Compound, Symmetry, Case, Method, Remark, Result
"freestanding (001)-oriented HfO2 thin film 6 cation layers thick, cut from the ferroelectric orthorhombic Pca2_1 phase", -, "Si-doped in the outermost cation plane of the positive polar face, 1 Hf replaced per 1×2 cell of 52 Å², 2 OH⁻ per cell added to that face and 2 H⁺ to the negative face, polar axis c", LDA on r²SCAN+rVV10 geometries, not checked against measurements, "energy to dissolve Si, consuming low cristobalite and producing monoclinic HfO2 -0.151 eV per Si"
"monoclinic β polymorph of Ga2O3 (C2/m) with Ga-site Ge doping (site fraction 4.17%, dopant density 1.6×10²¹/cm³)", -, "ordered neutral dopants, site CN = 4 (O neighbors), undoped-host lattice (r2SCAN), site sym. m, w/o SOC", LAK on r²SCAN geometries, "not checked against measurements; another form is close in energy, and other methods may prefer it", free-electron density normalized to the dopant density (n/N_dop) 1
ZrHfO4, "P-1, #2", "point defect Ti_i, chemically ordered alloy", r²SCAN with HSE06 band edges, a lower state may be missing; an unsure finite-size correction; such peaks were too low in GaN, emission peak energy for radiative electron capture in charge state +4 1.80 eV
"amorphous multicomponent oxide with In, Ga and Zn cations in a mole ratio of 5:1:3", -, "O atom (neighbours Ga at 1.82 Å (which has 4 O), In at 2.18 Å (6 O), In at 2.21 Å (6 O); 2.76 Å from the defect) at an O vacancy (charge 0; the missing O was bonded to 2 In and 1 Zn; nearest metals In at 1.4 Å, In at 2.1 Å, Zn at 2.2 Å, In at 3.2 Å and Zn at 3.3 Å), broadened by 1 eV, energy scale aligned to the experimental peak of ZnO", LAK with a full core hole on r²SCAN geometries, such values missed their lab check; a learned potential made the glass, "O K-edge absorption threshold (taken at a cross-section of 0.25 Mb) 532.13 eV; intensity-weighted mean energy of the O K-edge absorption (528–548 eV) 538.02 eV; X-ray absorption peak energy E_p (O K edge, 1st of 2 peaks) 534.0 eV; energy of the 2nd of 2 peaks in the O K-edge XANES 539.3 eV"
amorphous Mo3Al (a-Mo3Al), -, "rapidly cooled from the melt, vibrations excluded", LDA + Kubo-Greenwood on PBEsol geometries, the same calculation in r2SCAN missed its lab check on glasses; a learned potential made the glass, ρ(T → 0) 129 μΩ·cm
Rh(100) + 27.9 O/nm² (adsorbed on the bare surface), -, "removal of one surface atom as Rh(g), surface unit cell of 1.15 nm²", r²SCAN+rVV10, "not checked against measurements; a rebuilt layer, which a real surface needn't reach; an upper bound; its electronic state is in doubt", "energy required for removal at the least strongly held site found, any ligands being taken from the surface 7.27 eV"
diamond cubic Si, Fd-3m, "Mg on Si's site, charge -1, spin 1/2, about C3v symmetry, nucleus: Si with 3 Si at 2.32 to 2.33 Å and 1 Mg at 2.66 Å, with the most spin", PBEsol on HSE06 geometries, -, atomic spin population (Voronoi partitioning) 0.273 electrons
O vacancy occupied by a single H atom in amorphous In-Ga-Zn-O (In:Ga:Zn = 3:2:1), -, -, r²SCAN, a learned potential made the glass; not checked against measurements, "σ over sites of the H insertion energy per atom, from H2 gas into the vacancy, empty charge state 0, filled charge state +1, E_F = CBM 0.35 eV; σ over sites of the H insertion energy per atom, from H2 gas into the vacancy, empty charge state +2, filled charge state +1, E_F = CBM 0.34 eV"
"Co-doped, O-deficient tetragonal Hf0.5Zr0.5O2 (P42/nmc) with Co on 9.38% of cation sites and compensating vacancies on 4.69% of O sites", -, "fully relaxed, single Zr15Hf14Co3O61 SQS", r²SCAN, "not checked against measurements; the tetragonal cell is distorted, and is tetragonal only on average", average high-frequency dielectric constant ε_∞ 4.85
TaN, "P-6m2, #187", "V_Ta–O complex, 2 Ta and 4 N around the oxygen atom", r²SCAN, not checked against measurements, "interstitial O–vacancy binding energy without zero-point correction (positive = attractive) 1.08 eV; binding energy E_b between the vacancy and the O interstitial (zero-point vibrations included, positive if binding is favourable) 1.11 eV"
amorphous In-Ga oxide (In:Ga = 3:1), -, hydroxyl's O at an O vacancy holding two H (charge +2), LAK ΔSCF on r²SCAN geometries, a learned potential made the glass; some sites include a lasting rearrangement of the glass, "intersite spread in the chemical shift of the O 1s photoelectron binding energy (1σ, 4 sites) 0.49 eV"
atomic O adsorbed on Ru(0001) precovered with 7.9 O per nm², -, 1.02 nm² cell, rev-vdW-DF2, -, adsorbate net charge from Bader charge analysis -0.78 e; change in work function due to adsorption 0.14 eV; upper end of the adsorbate's harmonic vibrational spectrum 529 1/cm
cyclo[C(CH2CH3)CH2CH2CHCHCH]* + * → cyclo[C(CH2CH3)CH2CHCHCHCH]* + H* over Mo(110), -, -, harmonic transition-state theory on RPBE//rev-vdW-DF2, -, "log10(k_f/s⁻¹) at 200 °C 11.9; log10(k_f/s⁻¹) at 300 °C 12.1; log10(k_f/s⁻¹) at 400 °C 12.3; log10 of the reverse rate coefficient in s⁻¹ per surface site at 300 °C, for unit coverages of the reacting species 6.3; log10 of the reactive sticking probability at 300 °C -0.6"
Re–I bond in gas-phase ReI, -, -, r²SCAN-D4//ωB97X-D3(BJ), "not checked against measurements; includes a large, rough spin-orbit shift; a ground state's spin is unsure", dissociation energy at 0 K 2.53 eV
In-Ga-O in the amorphous phase (In:Ga at. ratio 1:1), -, "O atom (bonded to 2 In and 1 Ga; 3.16 Å from the defect) at interstitial H (charge -1; as H on metal; nearest metals In at 1.8 Å, Ga at 2.7 Å, In at 2.8 Å, Ga at 2.9 Å and Ga at 3.1 Å)", LAK on r²SCAN geometries, such values missed their lab check; a learned potential made the glass; usually not the lowest form at this charge, C_Q (e²qQ/h) of ¹⁷O 4.81 MHz
Si2H6 adsorbed on Si-terminated tetragonal MoSi2(112), -, -, optB88-vdW//rev-vdW-DF2, the same calculation in rev-vdW-DF2 missed its lab check, binding energy to the surface (negative if bound) -0.46 eV; formation energy w.r.t. SiH4(g) + H2(g) -0.33 eV